Q: What does optB88-vdW give for FePt2Hg in P4/mmm (on the lattice of FePt2Zn)?
A: The electronic density of states near the Fermi level (within about 0.2 eV) is 0.573 states/eV per atom, the mean magnitude of the group velocity on the Fermi surface is 4.925 10⁵ m/s, the spin polarisation in the vicinity of the Fermi level is -50.62 % and the maximum site-projected spin moment is 2.820 Bohr magnetons.

Q: What does PBEsol+SOC give for Sc3TiN4 in Cmmm?
A: The electronic density of states near the Fermi level (within about 0.2 eV) is 0.181 states/eV per atom.